Compound & Symmetry & Method & Result \\
\hline
BaRaCaWO6 & F-43m & DFT (PBEsol) & lowest optical phonon frequency at Γ (imaginary shown as negative) -64.96 cm⁻¹; relative permittivity ε$_r$ (electronic contribution, averaged over directions) 4.592; orientationally averaged refractive index in the long-wavelength limit 2.143; signed birefringence (n$_ε$ − n$_ω$) 0.000 \\
Ga$_2$Al$_2$PSb$_3$ & R3m & DFT (PBEsol) & density of states within about 0.2 eV of the Fermi energy 0.045 states/eV per atom; VRH shear modulus G 30.76 GPa; VRH Young's modulus 78.21 GPa; C11 99.84 GPa; C12 36.69 GPa; C13 31.09 GPa \\